{"compound": "CuTlSe2", "space_group": "I-42d", "method": "PET-OMAD-S (machine-learned potential)", "shear modulus (Hill average) [GPa]": 18.05, "Young's modulus (Hill average) [GPa]": 48.81, "elastic constant C11 [GPa]": 67.55, "elastic constant C12 [GPa]": 47.98, "elastic constant C13 [GPa]": 48.95, "elastic constant C33 [GPa]": 69.38}
{"compound": "MgTi2C (magnesium titanium carbide)", "space_group": "R-3m, rhombohedral", "method": "PET-OMAD-S (machine-learned potential)", "shear modulus (Hill average) [GPa]": 59.56, "Young's modulus (Hill average) [GPa]": 146.8, "elastic constant C11 [GPa]": 244.2, "elastic constant C12 [GPa]": 44.19, "elastic constant C13 [GPa]": 28.70, "elastic constant C33 [GPa]": 153.5}